CN on Rh(100); rev-vdW-DF2 (remark: this method missed its lab check); E_form (ref. CH4(g), NH3(g), H2(g)) 1.44 eV
interstitial H near the interface of amorphous La2O3 on amorphous SiO2, 5.3 Å into the amorphous La2O3 from interface 2, bonded to 1 O at charge +1, bonded to 3 La at charge -1, Fermi level at the VBM of amorphous La2O3, against H2 molecules; HSE06 (remark: one site in one model; not checked against measurements); formation energy for a defect charge of +1 -3.31 eV
interstitial O in amorphous In-Ga-Zn oxide (In:Ga:Zn = 2:1:3), at a site where it rests at charge 0 as a peroxide ion, with O bonded to Zn at 1.98 Å, Zn at 2.06 Å, Zn at 2.07 Å, and O bonded to Zn at 1.92 Å, In at 2.20 Å, Fermi level at the conduction band minimum, against ½O2; r2SCAN (remark: a learned potential made the glass; not checked against measurements, and a related check on crystals missed; a single hole may be bound too weakly; one site in one model); energy of formation for charge state -1 -0.04 eV
SiH2I adsorbed on the Si-terminated TaSi2(10-12) surface precovered with 11.8 Si atoms/nm², simulation cell of 1.53 nm² in the surface plane; rev-vdW-DF2 (remark: this method missed its lab check on clean surfaces); E_form (ref. SiH4(g), HI(g), H2(g)) -1.71 eV; adsorption energy penalty vs. the clean surface (positive = weaker binding) 0.06 eV
adsorbed SiHF on Co/Si-terminated CoSi2(110); rev-vdW-DF2 (remark: this method missed its lab check); E_form (ref. HF(g), SiH4(g), H2(g)) -1.80 eV
HCOO adsorbed on Ru(10-15) precovered with 0.6 cymene per nm², 1.69 nm² cell, cymene: p-cymene; r2SCAN+rVV10//rev-vdW-DF2 (remark: the same calculation in rev-vdW-DF2 missed its lab check on clean surfaces; the search may have missed a lower arrangement of the layer); E_form (ref. H2O(g), CH4(g), H2(g)) 0.18 eV
Ta(CH3O)3 adsorbed on Al-terminated Al3Ta(110) precovered with 10.8 O per nm², 1.4 nm² cell; RPBE//rev-vdW-DF2 (remark: the same calculation in rev-vdW-DF2 missed its lab check on clean surfaces; the surface itself rearranges; the layer rearranges into a lower form than its reference); formation energy w.r.t. Ta(s) + CH4(g) + H2O(g) + H2(g) 0.49 eV; adsorption energy penalty vs. the clean surface (positive = weaker binding) -1.15 eV
O_i close to the Ge(001)–HfO2 boundary, 0.5 Å into the Ge from interface 1, the upper (001) face of Ge against HfO2, bonded to 2 Ge at charge +2, bonded to 1 Ge + 1 Hf at charge -2, Fermi level at the VBM of Ge, against O2 molecules; HISS (remark: one site in one model; includes a wider rearrangement of the stack; not checked against measurements); formation energy for a defect charge of +2 -4.45 eV
H adatom on Al/Rh-terminated RhAl(110) at an initial Rh adatom coverage of 15.8 nm⁻², simulation cell of 1.01 nm² in the surface plane; optB88-vdW//rev-vdW-DF2 (remark: the same calculation in rev-vdW-DF2 missed its lab check on clean surfaces); formation energy relative to H2(g) -0.57 eV; adsorption energy penalty vs. the clean surface (positive = weaker binding) -0.14 eV
interstitial molecular O2 in amorphous gallium zinc oxide (Ga:Zn = 1:1), for EF at the CB minimum and a reservoir of O2 gas, at the edge of a void where it settles at charge 0 as triplet O2 with a 2.33 Å O–Zn bond, the remaining O having zero metal coordination; HSE06 (relaxed in HSE06) (remark: a learned potential made the glass; not checked against measurements, and a related check on crystals missed; without dispersion; one site in one model; includes a lasting rearrangement of the glass); energy of formation for charge state -2 -1.46 eV
Al(CH3)Cl adsorbed on Al/Ru-terminated RuAl(110); optB88-vdW//rev-vdW-DF2 (remark: the same calculation in rev-vdW-DF2 missed its lab check); formation energy w.r.t. Al(s) + CH4(g) + HCl(g) + H2(g) -2.41 eV
adsorbed cyclo-CH2CH2CH2CHCHCH on the (111) surface of platinum; optB88-vdW//rev-vdW-DF2 (remark: the same calculation in rev-vdW-DF2 missed its lab check); ΔE_form (ref. CH4(g) and H2(g)) 3.84 eV
Ni(CO)3 on Ni(111); rev-vdW-DF2 (remark: this method missed its lab check; some starts fell apart, so it may be short-lived); formation energy w.r.t. Ni(s) + CH4(g) + H2O(g) + H2(g) 3.51 eV
Ir(CH2CHCH2)2(CH2CCH2)* on CH3C-precovered Ir(111), 5.0 CH3C nm⁻², simulation cell of 1.61 nm² in the surface plane; r2SCAN+rVV10//rev-vdW-DF2 (remark: the same calculation in rev-vdW-DF2 missed its lab check on clean surfaces); E_f [reference phases: Ir(s), CH4(g), H2(g)] 9.06 eV; adsorption energy penalty vs. the clean surface (positive = weaker binding) 1.58 eV
NiCl on Ni/Si-terminated NiSi(111) in the presence of preadsorbed CH3 (5.2 × 10¹⁴ cm⁻²), simulation cell of 1.16 nm² in the surface plane; RPBE//rev-vdW-DF2 (remark: the same calculation in rev-vdW-DF2 missed its lab check on clean surfaces); E_f [reference phases: Ni(s), HCl(g), H2(g)] -0.59 eV; adsorption energy penalty vs. the clean surface (positive = weaker binding) 1.02 eV
CHCC/D0_23-ZrAl3(110) (Al-terminated); rev-vdW-DF2 (remark: this method missed its lab check); ΔE_form (ref. CH4(g) and H2(g)) 4.23 eV
substitutional chlorine impurity (Cl_O) in amorphous In-Ga-Zn-O of composition In:Ga:Zn = 1:4:1, averaged across sites, EF at the CBM, relative to half the Cl2 and half the O2 energies; HSE06 (relaxed in HSE06) (remark: a learned potential made the glass; not checked against measurements); energy of formation for charge state +1 2.37 eV
an O vacancy near the interface of ZrO2/SiO2 on Si(001), 4.7 Å into the amorphous ZrO2 from interface 3, the second interface of SiO2 with ZrO2, at a site bonded to 3 Zr, Fermi level at the VBM of Si, against O2 molecules; HISS (remark: one site in one model; not converged with the cell's size; not checked against measurements); formation energy for a defect charge of -1 8.25 eV
H_i near the interface between amorphous SiO2 and β-Ga2O3(-201), 5.2 Å into the β-Ga2O3 from interface 2, bonded to 1 O at charge +1, bonded to 2 Ga at charge -1, Fermi level at the VBM of β-Ga2O3, against H2 molecules; HSE06 (remark: one site in one model; the H stays a proton, with its electrons on the stack's own atoms; not checked against measurements); formation energy for a defect charge of 0 1.88 eV
SiH3 adsorbed on Ru/Si-terminated CsCl-type RuSi(110) precovered with 6.2 CO per nm², simulation cell of 0.97 nm² in the surface plane; RPBE//rev-vdW-DF2 (remark: the same calculation in rev-vdW-DF2 missed its lab check on clean surfaces); ΔE_form (ref. SiH4(g) and H2(g)) -0.23 eV; adsorption energy penalty vs. the clean surface (positive = weaker binding) 0.59 eV
O_i close to the Si(001)–HfSiO4 boundary, 0.8 Å into the Si from interface 2, the lower (001) face of Si against HfSiO4, bonded to 2 Si at charge 0, bonded to 1 Hf + 1 Si at charge -2, Fermi level at the VBM of Si, against O2 molecules; HISS (remark: one site in one model; its depth differs with its charge; not checked against measurements); formation energy for a defect charge of -1 -0.98 eV
atomic Si adsorbed on Ni-terminated δ-Ni2Si(100) (axes b < a < c) precovered with 3.8 SiCl per nm², 1.05 nm² cell; RPBE//rev-vdW-DF2 (remark: the same calculation in rev-vdW-DF2 missed its lab check on clean surfaces); ΔE_form (ref. SiH4(g) and H2(g)) -0.48 eV
CH2C(C)CH adsorbed on Al/Cu-terminated θ-CuAl2(101); rev-vdW-DF2 (remark: this method missed its lab check); ΔE_form (ref. CH4(g) and H2(g)) 5.17 eV
V_Si near the SiO2/Si0.75Ge0.25(001) interface (Si0.75Ge0.25 pseudomorphic to Si), 3.5 Å deep on the Si0.75Ge0.25 side of interface 1, 1 Ge + 3 Si nearest neighbours, EF = E_VBM(Si0.75Ge0.25), referenced to elemental Si; r2SCAN (remark: one site in one model; a nearby site is lower; a lower state of another sort isn't counted; includes a wider rearrangement of the stack; not converged with the cell's size; not checked against measurements); formation energy for a defect charge of -1 4.01 eV